Simulation summary

amorphous Ga-Zn oxide (Ga:Zn = 2:1), Zn atom (with a share of the trapped electrons; neighbours O at 1.96 and 2.08 Å; nearest metal Zn at 2.31 Å; 3.88 Å from the defect) at interstitial H (charge -1; as a hydroxyl; nearest metals Ga at 2.5 Å, Zn at 2.5 Å, Zn at 2.5 Å, Zn at 2.6 Å and Ga at 2.7 Å) | r2SCAN ΔSCF (remark: not checked against measurements; a learned potential made the glass; metals trap two of the electrons; includes a lasting rearrangement of the glass; without the cell's charged background, about 0.2 eV higher per unit of positive charge) | Zn 2p BE shift vs. mean Zn BE of the defect-free film: -0.22 eV
amorphous indium-zinc oxide (1:2 In:Zn), Zn atom (with a share of the trapped electrons; neighbours O at 1.94, 2.03 and 2.03 Å; nearest metal Zn at 2.47 Å; 1.72 Å from the defect) at an O vacancy (charge 0; the missing O was bonded to 5 Zn; nearest metals Zn at 1.7 Å, Zn at 1.8 Å, Zn at 2.0 Å, Zn at 2.1 Å and Zn at 2.5 Å) | HSE06 ΔSCF on r2SCAN geometries (remark: not checked against measurements; a learned potential made the glass; it may ionize in a larger cell) | Zn 2p BE shift vs. mean Zn BE of the defect-free film: -0.18 eV
amorphous gallium-zinc oxide (1:2 Ga:Zn), Zn atom (neighbours O at 1.85, 1.90 and 1.95 Å; nearest metal Zn at 2.87 Å; 2.6 Å from the defect) at an O vacancy (charge +2; the missing O was bonded to 2 Ga and 2 Zn; nearest metals Zn at 2.1 Å, Ga at 2.2 Å, Ga at 2.5 Å, Zn at 2.6 Å and Zn at 3.1 Å) | r2SCAN ΔSCF (remark: not checked against measurements; a learned potential made the glass; includes a lasting rearrangement of the glass; without the cell's charged background, about 0.2 eV higher per unit of positive charge) | Zn 2p BE shift vs. mean Zn BE of the defect-free film: 0.68 eV
amorphous InGaZnO4, metal atom (of those within 4 Å) whose 1s level changes most at an O vacancy (charge +2) | r2SCAN ΔSCF (remark: not checked against measurements; a learned potential made the glass; without the cell's charged background, about 0.2 eV higher per unit of positive charge; some sites include a lasting rearrangement of the glass) | ΔE_B(Zn 2p) relative to the Zn average in the defect-free film (mean of the 23 sites coordinated to 4 O): 0.35 eV